[r2SCAN+D4] BeMg3 (P6_3/mmc) (remark: doubtful: it includes the strain energy of another functional's geometry): mixing enthalpy (reference states: Be and Mg, both in space group P63/mmc) = 235.0 meV/atom